| crystal | theory | remark | barrier height for holes going from the film to the substrate [eV] | barrier height for electrons going from the substrate to the film [eV] |
|---|---|---|---|---|
| Fm-3m SrO(100) on R-3m KPrO2(0001), fit 2 | r2SCAN+rVV10 with HSE06 band edges | 4f levels left out | -1.74 | -1.99 |